{"formula": "tetragonal ScPb2TaO6", "sg": "I4/m", "xc": "r²SCAN", "E_f [eV atom⁻¹]": -2.59}
{"formula": "monoclinic Mg3CdHgSeTe4", "sg": "Cm", "xc": "GAM", "E_f [eV atom⁻¹]": -0.39}
{"formula": "W5MoNi2", "sg": "P-4m2", "xc": "LDA", "remark": "doubtful: it includes the strain energy of another functional's geometry", "E_f [eV atom⁻¹]": 0.12}
{"formula": "tetragonal SrAl2ZrO6", "sg": "P4/mmm", "xc": "PBEsol", "E_f [eV atom⁻¹]": -3.00}
{"formula": "orthorhombic BiCN2F", "sg": "Cmcm", "xc": "r²SCAN", "E_f [eV atom⁻¹]": -0.59}
{"formula": "monoclinic Sr2SOCl2", "sg": "C2", "xc": "LDA", "E_f [eV atom⁻¹]": -2.45}
{"formula": "hexagonal CaHgPH", "sg": "P6_3mc", "xc": "HSE06", "remark": "doubtful: it includes the strain energy of another functional's geometry", "E_f [eV atom⁻¹]": -0.50}
{"formula": "hexagonal BaHgSn", "sg": "P6_3/mmc", "xc": "SCAN", "remark": "doubtful: it includes the strain energy of another functional's geometry", "E_f [eV atom⁻¹]": -0.77}
{"formula": "orthorhombic MnRu5", "sg": "Amm2", "xc": "PET-OMat-S (machine-learned potential)", "E_f [eV atom⁻¹]": 0.00}
{"formula": "trigonal V2Fe", "sg": "P-3m1", "xc": "PBEsol", "E_f [eV atom⁻¹]": -0.20}
{"formula": "wolframite-type MgMoO4", "sg": "P2/c", "xc": "TPSS", "E_f [eV atom⁻¹]": -2.29, "measured": "MgMoO4 (C2/m): formation enthalpy -329.9 kcal/mol (298 K)"}
{"formula": "In4SiGeS10", "sg": "P1", "xc": "PET-OMat-S (machine-learned potential)", "E_f [eV atom⁻¹]": -0.46}